DFT (LDA) gives monoclinic ordered CdS$_{0.5}$Se$_{0.5}$ (Cm, No. 8) a total energy with respect to the Cm configuration with 44% unlike-atom pairs of 1.453 meV per atom.
DFT-PBE gives Ga2AlAs3 (Cm) a total energy with respect to the Cm configuration with 44% unlike-atom pairs of -0.541 meV per atom.
AM05 predicts that In3As2Sb (Cm) (Cm order with 50% unlike pairs) (remark: doubtful: it includes the strain energy of another functional's geometry) has a total energy with respect to the Cm configuration with 44% unlike-atom pairs of -3.784 meV per atom.
PET-MAD-S 1.6 (machine-learned potential) predicts that monoclinic SnSi$_2$Ge$_3$ (Cm, No. 8) has a total energy with respect to the Cm configuration with 44% unlike-atom pairs of 1.879 meV per atom.
MACE-MPA-0+D3(BJ) (machine-learned potential) gives monoclinic MgZn$_2$O$_3$ (Cm, No. 8) (Cm ordered phase, 39% dissimilar pairs) a total energy with respect to the Cm configuration with 44% unlike-atom pairs of 2.120 meV per atom.
DFT-PBEsol gives monoclinic GaAl$_2$N$_3$ (Cm, No. 8) (Cm ordered phase, 39% dissimilar pairs) a total energy with respect to the Cm configuration with 44% unlike-atom pairs of -0.790 meV per atom.